Relaxed structures from a DFT study of Si2Cl6 adsorbed on Si-terminated CoSi2(111) precovered with 0.7 iPr-dad per nm²

They can include metastable forms and reference structures, such as a clean host or a free molecule. Learned potentials proposed many of the starting structures, and made any amorphous part.

A slab (C8Cl6Co48H16N2Si98), relaxed in rev-vdW-DF2 with the first 72 atoms held:
178
Lattice="13.1029 0 0 -6.5515 11.3475 0 0 0 30" pbc="T T F"
Si 4.368 0 6
Si 10.919 0 6
Si 1.092 1.891 6
Si 7.643 1.891 6
Si -2.184 3.783 6
Si 4.368 3.783 6
Si 1.092 5.674 6
Si 7.643 5.674 6
Si -2.184 7.565 6
Si 4.368 7.565 6
Si -5.46 9.456 6
Si 1.092 9.456 6
Co 2.184 0 6.772
Co 8.735 0 6.772
Co -1.092 1.891 6.772
Co 5.46 1.891 6.772
Co 2.184 3.783 6.772
Co 8.735 3.783 6.772
Co -1.092 5.674 6.772
Co 5.459 5.674 6.772
Co -4.368 7.565 6.772
Co 2.184 7.565 6.772
Co -1.092 9.456 6.772
Co 5.459 9.456 6.772
Si 0 0 7.544
Si 6.551 0 7.544
Si 3.276 1.891 7.544
Si 9.827 1.891 7.544
Si 0 3.783 7.544
Si 6.551 3.783 7.544
Si -3.276 5.674 7.544
Si 3.276 5.674 7.544
Si 0 7.565 7.544
Si 6.551 7.565 7.544
Si -3.276 9.456 7.544
Si 3.276 9.456 7.544
Si 2.184 0 9.088
Si 8.735 0 9.088
Si -1.092 1.891 9.088
Si 5.46 1.891 9.088
Si 2.184 3.783 9.088
Si 8.735 3.783 9.088
Si -1.092 5.674 9.088
Si 5.459 5.674 9.088
Si -4.368 7.565 9.088
Si 2.184 7.565 9.088
Si -1.092 9.456 9.088
Si 5.459 9.456 9.088
Co 0 0 9.861
Co 6.551 0 9.861
Co 3.276 1.891 9.861
Co 9.827 1.891 9.861
Co 0 3.783 9.861
Co 6.551 3.783 9.861
Co -3.276 5.674 9.861
Co 3.276 5.674 9.861
Co 0 7.565 9.861
Co 6.551 7.565 9.861
Co -3.276 9.456 9.861
Co 3.276 9.456 9.861
Si 4.368 0 10.633
Si 10.919 0 10.633
Si 1.092 1.891 10.633
Si 7.643 1.891 10.633
Si -2.184 3.783 10.633
Si 4.368 3.783 10.633
Si 1.092 5.674 10.633
Si 7.643 5.674 10.633
Si -2.184 7.565 10.633
Si 4.368 7.565 10.633
Si -5.46 9.456 10.633
Si 1.092 9.456 10.633
Si 6.558 0.021 12.184
Si 3.274 1.89 12.182
Si 9.805 1.896 12.188
Si -0.024 3.783 12.187
Si 6.551 3.777 12.181
Si 3.285 5.656 12.187
Si 9.82 5.67 12.183
Si 0.001 7.561 12.178
Si 6.56 7.552 12.188
Si -3.263 9.478 12.184
Si 3.278 9.452 12.179
Si 6.551 11.344 12.18
Co 10.918 -0.001 12.919
Co 1.083 1.892 12.924
Co 1.095 5.67 12.929
Co -2.185 7.566 12.915
Co 4.369 7.56 12.926
Co -5.452 9.456 12.929
Co 1.091 9.456 12.92
Co 4.383 0.029 12.966
Co 7.63 1.915 13.005
Co 4.377 3.756 12.956
Co 10.889 3.782 12.958
Co 7.65 5.651 12.958
Si 2.184 0.005 13.706
Si 11.998 1.888 13.703
Si 2.175 3.775 13.702
Si -1.096 5.674 13.703
Si 5.459 5.666 13.705
Si -4.363 7.564 13.701
Si 2.189 7.558 13.705
Si -1.089 9.463 13.688
Si 5.461 9.452 13.703
Si 2.182 11.346 13.684
Si 5.462 1.899 13.823
Si 8.733 3.785 13.813
Si 1.076 1.893 15.227
Si 1.097 5.683 15.239
Si -2.168 7.57 15.214
Si 4.361 7.573 15.237
Si 1.114 9.412 15.215
Si -5.461 9.461 15.239
Si 4.377 11.334 15.224
Si 4.381 0.014 15.28
Si 7.628 1.914 15.318
Si 4.339 3.77 15.264
Si 10.899 3.786 15.274
Si 7.633 5.671 15.268
Co 2.183 0.001 16.003
Co -1.089 1.889 16.006
Co 2.162 3.792 16.004
Co -1.074 5.671 16.003
Co 5.443 5.681 16
Co 2.191 7.558 16.019
Co 8.734 7.562 15.996
Co -1.086 9.447 15.981
Co 5.458 9.462 16.012
Co 2.17 11.34 15.962
Co 5.46 1.923 16.24
Co 8.742 3.805 16.208
Si 9.873 1.827 16.646
Si -3.207 5.749 16.646
Si -0.001 0.001 16.7
Si 3.187 1.912 16.659
Si -0.001 3.778 16.704
Si 6.457 3.859 16.747
Si 3.274 5.675 16.706
Si -0.002 7.567 16.697
Si 6.541 7.581 16.661
Si -3.273 9.443 16.653
Si 3.272 9.465 16.682
Si 0.029 11.253 16.669
N 6.087 0.975 18.076
N 7.614 3.783 18.138
H 4.208 0.106 18.373
H 7.664 5.856 18.371
C 7.236 1.403 18.814
C 7.871 2.585 18.836
C 5.022 0.467 19.025
C 7.712 4.986 19.045
H 9.896 4.81 19.19
H 4.14 2.449 19.279
H -0.584 9.858 19.25
H 5.566 5.045 19.417
H 7.671 0.629 19.452
H 8.743 2.635 19.494
C 9.026 5.052 19.822
Cl -5.014 9.076 19.793
Cl 10.356 0.013 19.874
C 4.507 1.61 19.892
C -1.055 10.633 19.874
C 6.509 5.029 19.985
H 9.162 6.077 20.196
Cl 4.39 8.087 20.178
Cl 0.801 0.965 20.267
H -1.931 10.178 20.363
H 3.677 1.256 20.519
H 5.303 1.986 20.552
H 6.554 5.939 20.601
H 6.504 4.157 20.657
H 9.029 4.379 20.693
H -0.356 10.938 20.666
Si 4.766 9.929 20.981
Si 7.078 10.41 20.977
Cl 4.054 9.985 22.904
Cl -5.272 10.291 22.883

A slab (C8Cl6Co48H16N2Si98), relaxed in rev-vdW-DF2 with the first 72 atoms held:
178
Lattice="13.1029 0 0 -6.5515 11.3475 0 0 0 30" pbc="T T F"
Si 4.368 0 6
Si 10.919 0 6
Si 1.092 1.891 6
Si 7.643 1.891 6
Si -2.184 3.783 6
Si 4.368 3.783 6
Si 1.092 5.674 6
Si 7.643 5.674 6
Si -2.184 7.565 6
Si 4.368 7.565 6
Si -5.46 9.456 6
Si 1.092 9.456 6
Co 2.184 0 6.772
Co 8.735 0 6.772
Co -1.092 1.891 6.772
Co 5.46 1.891 6.772
Co 2.184 3.783 6.772
Co 8.735 3.783 6.772
Co -1.092 5.674 6.772
Co 5.459 5.674 6.772
Co -4.368 7.565 6.772
Co 2.184 7.565 6.772
Co -1.092 9.456 6.772
Co 5.459 9.456 6.772
Si 0 0 7.544
Si 6.551 0 7.544
Si 3.276 1.891 7.544
Si 9.827 1.891 7.544
Si 0 3.783 7.544
Si 6.551 3.783 7.544
Si -3.276 5.674 7.544
Si 3.276 5.674 7.544
Si 0 7.565 7.544
Si 6.551 7.565 7.544
Si -3.276 9.456 7.544
Si 3.276 9.456 7.544
Si 2.184 0 9.088
Si 8.735 0 9.088
Si -1.092 1.891 9.088
Si 5.46 1.891 9.088
Si 2.184 3.783 9.088
Si 8.735 3.783 9.088
Si -1.092 5.674 9.088
Si 5.459 5.674 9.088
Si -4.368 7.565 9.088
Si 2.184 7.565 9.088
Si -1.092 9.456 9.088
Si 5.459 9.456 9.088
Co 0 0 9.861
Co 6.551 0 9.861
Co 3.276 1.891 9.861
Co 9.827 1.891 9.861
Co 0 3.783 9.861
Co 6.551 3.783 9.861
Co -3.276 5.674 9.861
Co 3.276 5.674 9.861
Co 0 7.565 9.861
Co 6.551 7.565 9.861
Co -3.276 9.456 9.861
Co 3.276 9.456 9.861
Si 4.368 0 10.633
Si 10.919 0 10.633
Si 1.092 1.891 10.633
Si 7.643 1.891 10.633
Si -2.184 3.783 10.633
Si 4.368 3.783 10.633
Si 1.092 5.674 10.633
Si 7.643 5.674 10.633
Si -2.184 7.565 10.633
Si 4.368 7.565 10.633
Si -5.46 9.456 10.633
Si 1.092 9.456 10.633
Si 0.014 0.021 12.184
Si 3.283 1.911 12.185
Si 9.827 1.886 12.18
Si -0.001 3.779 12.182
Si 6.528 3.786 12.188
Si 3.276 5.667 12.181
Si 9.804 5.674 12.187
Si 0.009 7.545 12.187
Si 6.545 7.562 12.183
Si 3.285 9.442 12.188
Si -3.274 9.453 12.179
Si 0.002 11.342 12.178
Co 4.368 0.001 12.923
Co 7.641 1.889 12.919
Co 10.911 3.782 12.922
Co -2.181 7.561 12.929
Co 1.093 9.45 12.925
Co -5.46 9.458 12.915
Co 4.376 11.345 12.929
Co 1.108 1.919 12.967
Co 4.356 3.804 13.006
Co 1.102 5.645 12.956
Co 7.612 5.674 12.957
Co 4.376 7.541 12.959
Si 2.189 0.006 13.69
Si -1.091 1.895 13.707
Si 5.458 1.889 13.692
Si 8.722 3.779 13.696
Si -1.1 5.665 13.701
Si 2.184 7.556 13.702
Si 8.731 7.565 13.702
Si -1.087 9.448 13.705
Si 5.465 9.455 13.703
Si 2.186 11.341 13.7
Si 2.187 3.788 13.824
Si 5.457 5.675 13.814
Si 10.919 0.003 15.238
Si 7.653 1.875 15.224
Si 10.905 3.782 15.225
Si -2.179 7.574 15.238
Si -5.444 9.46 15.216
Si 1.085 9.462 15.235
Si -2.158 11.303 15.218
Si 1.107 1.902 15.28
Si 4.355 3.801 15.32
Si 1.064 5.657 15.264
Si 7.621 5.677 15.272
Si 4.359 7.561 15.27
Co 8.735 0.001 16.006
Co -1.091 1.889 16.005
Co 5.45 1.881 15.974
Co 8.738 3.78 15.992
Co -1.114 5.681 16.002
Co -4.351 7.562 16.002
Co 2.168 7.568 15.994
Co -1.084 9.447 16.02
Co 5.458 9.452 16
Co -4.359 11.337 15.982
Co 2.186 3.809 16.24
Co 5.466 5.694 16.21
Si 6.601 3.719 16.65
Si 6.552 0.005 16.693
Si 3.308 1.795 16.675
Si 9.826 1.892 16.688
Si -0.088 3.802 16.659
Si 3.181 5.746 16.744
Si 9.825 5.669 16.693
Si -0.001 7.563 16.701
Si 6.622 7.637 16.65
Si -3.277 9.456 16.696
Si 3.263 9.469 16.658
Si 6.557 11.331 16.656
N 2.814 2.862 18.084
N 4.324 5.676 18.146
H 0.943 1.975 18.356
H 4.386 7.752 18.358
C 3.961 3.294 18.824
C 4.587 4.481 18.847
C 1.74 2.349 19.02
C 4.413 6.888 19.043
H 6.593 6.708 19.224
H 2.699 0.402 19.267
H 0.848 4.329 19.251
H 2.261 6.968 19.369
H 4.408 2.522 19.457
H 5.463 4.534 19.501
C 5.714 6.955 19.841
Cl 4.701 11.075 19.781
C 2.214 1.176 19.881
Cl 7.577 1.927 19.883
C 1.19 3.486 19.872
Cl 10.356 3.815 20.013
C 3.191 6.956 19.956
H 5.845 7.984 20.21
H 1.336 0.718 20.362
H 0.335 3.126 20.462
H 1.957 3.86 20.569
H 3.167 6.098 20.646
H 3.228 7.879 20.555
H 2.901 1.492 20.68
H 5.701 6.288 20.716
Si 9.203 2.453 21.014
Si 10.494 0.557 21.494
Cl 2.787 10.517 22.467
Cl 12.053 1.123 22.708
Cl 8.554 3.275 22.78

A slab (C8Cl6Co48H16N2Si98), relaxed in rev-vdW-DF2 with the first 72 atoms held:
178
Lattice="13.1029 0 0 -6.5515 11.3475 0 0 0 30" pbc="T T F"
Si 4.368 0 6
Si 10.919 0 6
Si 1.092 1.891 6
Si 7.643 1.891 6
Si -2.184 3.783 6
Si 4.368 3.783 6
Si 1.092 5.674 6
Si 7.643 5.674 6
Si -2.184 7.565 6
Si 4.368 7.565 6
Si -5.46 9.456 6
Si 1.092 9.456 6
Co 2.184 0 6.772
Co 8.735 0 6.772
Co -1.092 1.891 6.772
Co 5.46 1.891 6.772
Co 2.184 3.783 6.772
Co 8.735 3.783 6.772
Co -1.092 5.674 6.772
Co 5.459 5.674 6.772
Co -4.368 7.565 6.772
Co 2.184 7.565 6.772
Co -1.092 9.456 6.772
Co 5.459 9.456 6.772
Si 0 0 7.544
Si 6.551 0 7.544
Si 3.276 1.891 7.544
Si 9.827 1.891 7.544
Si 0 3.783 7.544
Si 6.551 3.783 7.544
Si -3.276 5.674 7.544
Si 3.276 5.674 7.544
Si 0 7.565 7.544
Si 6.551 7.565 7.544
Si -3.276 9.456 7.544
Si 3.276 9.456 7.544
Si 2.184 0 9.088
Si 8.735 0 9.088
Si -1.092 1.891 9.088
Si 5.46 1.891 9.088
Si 2.184 3.783 9.088
Si 8.735 3.783 9.088
Si -1.092 5.674 9.088
Si 5.459 5.674 9.088
Si -4.368 7.565 9.088
Si 2.184 7.565 9.088
Si -1.092 9.456 9.088
Si 5.459 9.456 9.088
Co 0 0 9.861
Co 6.551 0 9.861
Co 3.276 1.891 9.861
Co 9.827 1.891 9.861
Co 0 3.783 9.861
Co 6.551 3.783 9.861
Co -3.276 5.674 9.861
Co 3.276 5.674 9.861
Co 0 7.565 9.861
Co 6.551 7.565 9.861
Co -3.276 9.456 9.861
Co 3.276 9.456 9.861
Si 4.368 0 10.633
Si 10.919 0 10.633
Si 1.092 1.891 10.633
Si 7.643 1.891 10.633
Si -2.184 3.783 10.633
Si 4.368 3.783 10.633
Si 1.092 5.674 10.633
Si 7.643 5.674 10.633
Si -2.184 7.565 10.633
Si 4.368 7.565 10.633
Si -5.46 9.456 10.633
Si 1.092 9.456 10.633
Si 6.535 0.002 12.188
Si 3.277 1.884 12.183
Si 9.823 1.888 12.18
Si 0.012 3.761 12.186
Si 6.564 3.805 12.184
Si 3.272 5.671 12.178
Si 9.825 5.67 12.182
Si -0.021 7.562 12.186
Si 6.566 7.581 12.184
Si -3.281 9.454 12.181
Si 3.27 9.455 12.178
Si -6.536 11.33 12.188
Co 7.637 1.898 12.93
Co -2.18 3.774 12.923
Co 4.371 3.781 12.916
Co 1.087 5.673 12.928
Co 4.369 7.563 12.921
Co 1.086 9.454 12.924
Co 4.367 11.344 12.918
Co 1.108 1.864 12.957
Co 7.66 5.701 12.968
Co -2.213 7.559 12.956
Co -5.433 9.457 13.005
Co -2.207 11.343 12.96
Si 5.457 1.895 13.708
Si 12.015 1.877 13.7
Si 2.187 3.778 13.702
Si 8.739 3.785 13.708
Si -1.095 5.662 13.7
Si 5.464 5.68 13.691
Si 2.174 7.565 13.702
Si -1.1 9.452 13.702
Si 5.459 9.453 13.686
Si 2.178 11.346 13.698
Si -4.364 7.571 13.825
Si -4.364 11.346 13.814
Si 10.902 0.001 15.222
Si 7.646 1.893 15.239
Si -2.176 3.769 15.226
Si 4.367 3.796 15.217
Si 1.096 5.68 15.236
Si 4.318 7.559 15.216
Si 1.098 9.453 15.234
Si 1.105 1.873 15.272
Si 7.646 5.691 15.282
Si -2.184 7.533 15.263
Si -5.436 9.456 15.319
Si -2.18 11.338 15.271
Co 8.737 -0.001 16.003
Co 5.459 1.887 16.008
Co 12.008 1.891 16
Co 2.174 3.795 16
Co 8.736 3.781 16.004
Co -1.075 5.659 16.001
Co 5.449 5.673 15.985
Co 2.171 7.564 16.015
Co -1.081 9.445 15.995
Co 5.456 9.441 15.965
Co 2.199 0.017 16.209
Co -4.344 7.582 16.241
Si 3.304 1.988 16.649
Si 13.022 0.007 16.652
Si 9.829 1.888 16.689
Si 0 3.78 16.693
Si 6.539 3.776 16.669
Si -3.215 5.609 16.659
Si 3.277 5.672 16.695
Si 6.453 7.545 16.672
Si -0.001 7.563 16.701
Si -3.165 9.412 16.745
Si 3.279 9.454 16.672
Si 0.021 11.344 16.667
N 7.622 7.661 18.081
N -3.8 10.373 18.142
H 4.519 0.114 18.354
H 7.806 5.6 18.379
C 7.418 8.873 18.814
C -4.969 10.008 18.84
C 7.715 6.486 19.03
C -2.794 11.054 19.038
H 2.513 1.506 19.221
H 5.547 6.33 19.259
H -3.229 6.694 19.283
H 6.523 8.875 19.443
H -1.659 9.223 19.365
H -5.362 10.794 19.493
C 3.167 0.867 19.837
Cl 4.246 10.651 19.82
Cl -1.911 3.549 19.897
C 6.455 6.309 19.882
C 8.962 6.608 19.895
C -2.125 10.03 19.952
Cl 8.069 2.328 20.102
H 3.992 1.495 20.205
H 6.5 5.326 20.374
H 9.06 5.72 20.535
H -4.205 7.492 20.547
H -1.335 10.521 20.541
H 2.595 0.523 20.712
H 6.372 7.071 20.671
H -2.852 9.589 20.651
Si 9.865 2.528 21.073
Si 10.748 0.411 21.541
Cl 12.664 0.616 22.26
Cl 9.569 3.553 22.828
Cl 3.038 10.814 22.943

A slab (C8Cl6Co48H16N2Si98), relaxed in rev-vdW-DF2 with the first 72 atoms held:
178
Lattice="13.1029 0 0 -6.5515 11.3475 0 0 0 30" pbc="T T F"
Si 4.368 0 6
Si 10.919 0 6
Si 1.092 1.891 6
Si 7.643 1.891 6
Si -2.184 3.783 6
Si 4.368 3.783 6
Si 1.092 5.674 6
Si 7.643 5.674 6
Si -2.184 7.565 6
Si 4.368 7.565 6
Si -5.46 9.456 6
Si 1.092 9.456 6
Co 2.184 0 6.772
Co 8.735 0 6.772
Co -1.092 1.891 6.772
Co 5.46 1.891 6.772
Co 2.184 3.783 6.772
Co 8.735 3.783 6.772
Co -1.092 5.674 6.772
Co 5.459 5.674 6.772
Co -4.368 7.565 6.772
Co 2.184 7.565 6.772
Co -1.092 9.456 6.772
Co 5.459 9.456 6.772
Si 0 0 7.544
Si 6.551 0 7.544
Si 3.276 1.891 7.544
Si 9.827 1.891 7.544
Si 0 3.783 7.544
Si 6.551 3.783 7.544
Si -3.276 5.674 7.544
Si 3.276 5.674 7.544
Si 0 7.565 7.544
Si 6.551 7.565 7.544
Si -3.276 9.456 7.544
Si 3.276 9.456 7.544
Si 2.184 0 9.088
Si 8.735 0 9.088
Si -1.092 1.891 9.088
Si 5.46 1.891 9.088
Si 2.184 3.783 9.088
Si 8.735 3.783 9.088
Si -1.092 5.674 9.088
Si 5.459 5.674 9.088
Si -4.368 7.565 9.088
Si 2.184 7.565 9.088
Si -1.092 9.456 9.088
Si 5.459 9.456 9.088
Co 0 0 9.861
Co 6.551 0 9.861
Co 3.276 1.891 9.861
Co 9.827 1.891 9.861
Co 0 3.783 9.861
Co 6.551 3.783 9.861
Co -3.276 5.674 9.861
Co 3.276 5.674 9.861
Co 0 7.565 9.861
Co 6.551 7.565 9.861
Co -3.276 9.456 9.861
Co 3.276 9.456 9.861
Si 4.368 0 10.633
Si 10.919 0 10.633
Si 1.092 1.891 10.633
Si 7.643 1.891 10.633
Si -2.184 3.783 10.633
Si 4.368 3.783 10.633
Si 1.092 5.674 10.633
Si 7.643 5.674 10.633
Si -2.184 7.565 10.633
Si 4.368 7.565 10.633
Si -5.46 9.456 10.633
Si 1.092 9.456 10.633
Si 0.013 0.022 12.184
Si 3.281 1.912 12.185
Si 9.827 1.886 12.18
Si -0.002 3.779 12.182
Si 6.528 3.787 12.188
Si 3.277 5.668 12.181
Si 9.803 5.673 12.187
Si 0.009 7.545 12.186
Si 6.544 7.562 12.183
Si 3.285 9.443 12.188
Si -3.276 9.453 12.178
Si 0.001 11.342 12.178
Co 4.366 0.001 12.922
Co 7.64 1.89 12.918
Co 10.911 3.781 12.922
Co -2.182 7.561 12.928
Co 1.092 9.449 12.923
Co 7.64 9.459 12.916
Co 4.377 11.346 12.93
Co 1.107 1.919 12.969
Co 4.355 3.805 13.006
Co 1.102 5.645 12.956
Co 7.611 5.674 12.957
Co 4.376 7.542 12.961
Si 2.187 0.007 13.692
Si -1.091 1.895 13.711
Si 5.457 1.889 13.69
Si 8.721 3.779 13.698
Si -1.101 5.665 13.698
Si 2.184 7.556 13.702
Si 8.73 7.566 13.7
Si -1.087 9.449 13.703
Si 5.463 9.456 13.708
Si 2.185 11.341 13.696
Si 2.187 3.788 13.825
Si 5.456 5.676 13.814
Si 10.92 0.004 15.239
Si 7.652 1.877 15.222
Si 10.905 3.781 15.225
Si -2.179 7.575 15.235
Si -5.448 9.464 15.217
Si 1.085 9.46 15.233
Si -2.163 11.303 15.217
Si 1.105 1.901 15.284
Si 4.355 3.802 15.32
Si 1.065 5.657 15.263
Si 7.619 5.676 15.272
Si 4.357 7.562 15.272
Co 8.734 0.002 15.997
Co 5.449 1.881 15.97
Co 12.01 1.89 16.011
Co 8.737 3.781 15.997
Co -1.113 5.681 15.997
Co -4.353 7.564 15.998
Co 2.167 7.568 15.995
Co -1.085 9.447 16.017
Co 5.456 9.453 16.007
Co -4.363 11.338 15.985
Co 2.186 3.81 16.241
Co 5.466 5.694 16.211
Si 6.621 7.637 16.65
Si 6.551 0.004 16.678
Si 3.308 1.795 16.675
Si 9.823 1.893 16.691
Si 6.6 3.716 16.654
Si -0.087 3.804 16.659
Si 3.181 5.746 16.746
Si 9.823 5.675 16.68
Si -0.002 7.563 16.701
Si -3.278 9.456 16.695
Si 3.261 9.472 16.663
Si 6.551 11.332 16.674
N 2.82 2.863 18.084
N 4.327 5.676 18.146
H 0.945 1.985 18.361
H 4.39 7.751 18.355
C 3.967 3.295 18.824
C 4.593 4.482 18.848
C 1.748 2.352 19.022
C 4.417 6.889 19.041
H 6.597 6.705 19.225
H 2.696 0.398 19.261
H 0.862 4.333 19.265
H 2.264 6.966 19.367
H 4.412 2.522 19.458
H 5.467 4.537 19.503
Cl 7.378 1.552 19.83
C 5.717 6.957 19.839
C 2.218 1.174 19.878
C 1.208 3.489 19.881
Cl -2.484 4.373 19.868
C 3.195 6.96 19.954
Cl 10.48 0.27 20.09
H 5.851 7.986 20.205
H 1.338 0.72 20.361
H 0.357 3.13 20.478
H 3.23 7.889 20.545
H 1.982 3.859 20.572
H 2.909 1.483 20.676
H 3.172 6.109 20.651
H 5.703 6.292 20.716
Si 9.024 1.359 21.037
Si 9.826 3.501 21.537
Cl 8.26 4.639 22.226
Cl 8.485 0.409 22.773
Cl -1.836 3.366 22.993
